crystal	system	method	remark	result
single Cu adatom on a monolayer of Cu adopting the in-plane lattice of Ru(0001)	-	RPBE	not checked against measurements; the added element's arrangement is assumed	adatom migration barrier for hopping in the most favourable direction 0.080 eV
low-density non-crystalline InGaZnO₄ (mass density 5.53 g/cm³)	Zn atom (bonded to 5 O; to 4 O without the defect; 3.23 Å from the defect) at an O vacancy (charge 0; the missing O was bonded to 1 In, 1 Ga and 1 Zn; nearest metals Zn at 2.2 Å, In at 2.2 Å, Ga at 2.6 Å, Zn at 3.2 Å and Zn at 3.3 Å)	HSE06 on r2SCAN geometries	such values missed their lab check; a learned potential made the glass; it may ionize in a larger cell; the sign means little, as η is near 1	electric quadrupole interaction constant C_Q(⁶⁷Zn) 22.0 MHz
ML GeSe (structure type: SnS)	nonpolar phase at the polar phase's lattice constants, under +4% biaxial strain	HSE06 on r2SCAN+rVV10 geometries	not checked against measurements	E_tot w.r.t. the polar form 702.68 meV per 4-atom cell
S on O's site in free-standing monolayer SnO	-	DFT-HSE06	such sites, shapes and spins missed their lab check	total spin magnetisation (q = -2) 0.0 μ_B; minimum S–Sn distance for defect charge -2 2.57 Å; Bader charge of the S atom in charge state -2 -1.07 e
Pd + Hg system (two neutral atoms in free space)	lowest-energy state found, ratio of the interatomic potential to the unscreened nuclear repulsion	scalar-relativistic r2SCAN	not checked against measurements	screening function at an interatomic distance of 1.5 Å 0.000979; screening function at an interatomic distance of 1.6 Å 0.000664; screening function at an interatomic distance of 1.8 Å 0.000276; screening function at an interatomic distance of 2 Å 8.44e-05; screening function at an interatomic distance of 2.2 Å -2.95e-06; screening function at an interatomic distance of 2.4 Å -3.72e-05
the reaction RhCp(CO)2* → RhCp(CO)* + CO* on Rh(111) precovered with 1.9 (Cp) per nm²	1.57 nm² cell	harmonic transition-state theory on RPBE//rev-vdW-DF2	may be too fast, as any rise to the separated fragments isn't counted	log10 k_fwd (s⁻¹) at 200 °C 12.1; log10 k_fwd (s⁻¹) at 300 °C 12.2; log10 k_fwd (s⁻¹) at 400 °C 12.3; common logarithm of the reaction probability per surface collision from the gas phase at 300 °C, layer blocking not included 0.0
gaseous AsBr⁺	doublet, cation of: arsenic monobromide	ωB97X-D3(BJ)	-	Hirshfeld atomic charge of As 0.71 e; Hirshfeld atomic charge of Br 0.29 e; spin population (Hirshfeld) of the arsenic atom 0.85; spin population (Hirshfeld) of the bromine atom 0.15
Si-terminated fluorite CoSi2(111) / 4 atomic planes of hcp Ru(0001) / Si-terminated fluorite CoSi2(111) junction	written from the bottom layer up, lattice-matched with 7:13:7 surface cells, strains up to 1.3%, close-packed rows misoriented by 5° at the lower interface and 5° at the upper, upper lead in the same crystal orientation as the lower	DFT-r2SCAN	an idealized interface	area-normalized net Bader charge of the bottom CoSi₂ slab 2.4 e/nm²; ruthenium net Bader charge per unit area -4.7 e/nm²; net areal Bader charge of the upper CoSi₂ layer 2.4 e/nm²